When Zr3NbCo8 (R3m) is calculated with r²SCAN, the magnetic moment is 0.79 μB/atom. We ran r²SCAN on RbBS2 (R-3c) and found that its magnetic moment is 0.00 μB/atom. When Sr3Zn2Bi4 (C2/m) is calculated with r²SCAN, the magnetic moment is 0.00 μB/atom. When Sr2SF2 (P-3m1) is calculated with r²SCAN, the magnetic moment is 0.00 μB/atom. When pseudobrookite-type MgTi2O5 is calculated with HSE06+D3, the magnetic moment is 0.00 μB/atom. We ran HSE on Cu2CdSnTe2Se2 (Fmm2) and found that its magnetic moment is 0.00 μB/atom. We ran r²SCAN on GdCuAl3 (I4mm) (remark: the magnetic order is undecided) and found that its magnetic moment is 1.42 μB/atom. We ran r²SCAN on Fe7Pd6 (Pbam) and found that its magnetic moment is 1.71 μB/atom. When Ti4Rh3 (I4/mmm) is calculated with r²SCAN, the magnetic moment is 0.00 μB/atom. When Ce2O2(CN2) (P-3m1) is calculated with r²SCAN, the magnetic moment is 0.00 μB/atom. We ran r²SCAN on CuAl5S8 (F-43m) and found that its magnetic moment is 0.00 μB/atom. When Ag2HgSiSe3S (Cm) is calculated with r2SCAN+rVV10, the magnetic moment is 0.00 μB/atom.